DFT results

According to DFT (r2SCAN), K2PtNpO6 [I4/mmm, No. 139] has an absorption cross section per unit volume of a small sphere in water from 400 to 700 nm of 19 μm²/μm³ and an absorption cross section per unit volume of a small sphere in water from 700 to 1350 nm of 9.7 μm²/μm³. At the DFT (r2SCAN) level, Pd2PtAg [R-3m, No. 166] shows an absorption cross section per unit volume of a small sphere in water from 400 to 700 nm of 17 μm²/μm³ and an absorption cross section per unit volume of a small sphere in water from 700 to 1350 nm of 3.5 μm²/μm³. According to DFT (r2SCAN), Sc2Pd2Ge3 [Cmcm, No. 63] has an absorption cross section per unit volume of a small sphere in water from 400 to 700 nm of 13 μm²/μm³ and an absorption cross section per unit volume of a small sphere in water from 700 to 1350 nm of 5.0 μm²/μm³. According to DFT (r2SCAN), SrScPt2 [P4/mmm] has an absorption cross section per unit volume of a small sphere in water from 400 to 700 nm of 26 μm²/μm³ and an absorption cross section per unit volume of a small sphere in water from 700 to 1350 nm of 6.3 μm²/μm³. At the DFT (r2SCAN) level, B31 MnP shows an absorption cross section per unit volume of a small sphere in water from 400 to 700 nm of 12 μm²/μm³ and an absorption cross section per unit volume of a small sphere in water from 700 to 1350 nm of 5.1 μm²/μm³. At the DFT (r2SCAN) level, hcp In [P63/mmc, No. 194] shows an absorption cross section per unit volume of a small sphere in water from 400 to 700 nm of 2.7 μm²/μm³ and an absorption cross section per unit volume of a small sphere in water from 700 to 1350 nm of 0.75 μm²/μm³. According to DFT (r2SCAN), Ca3Cu2Au4 [C2/m, No. 12] has an absorption cross section per unit volume of a small sphere in water from 400 to 700 nm of 27 μm²/μm³ and an absorption cross section per unit volume of a small sphere in water from 700 to 1350 nm of 8.2 μm²/μm³. At the DFT (r2SCAN) level, La2Au4Ge3Sb [P-4m2] shows an absorption cross section per unit volume of a small sphere in water from 400 to 700 nm of 15 μm²/μm³ and an absorption cross section per unit volume of a small sphere in water from 700 to 1350 nm of 4.9 μm²/μm³.